DFT results

DFT-r2SCAN run on monoclinic Co1 Fe1 P2 [#11] finished: shear modulus = 143 GPa, E = 350 GPa